Simulation summary

Compound & Functional & Minimum bond length from adsorbed-species nitrogen to surface scandium [Å] & C–H bond length in the adsorbate [Å] & C–N bond length in the adsorbate [Å] & N–H bond length in the adsorbate [Å] \\
\hline
Al/Sc-terminated Al$_{3}$Sc(111) with adsorbed CH$_{3}$NH$_{2}$ & rev-vdW-DF2 & 2.36 & 1.10 & 1.48 & 1.03 \\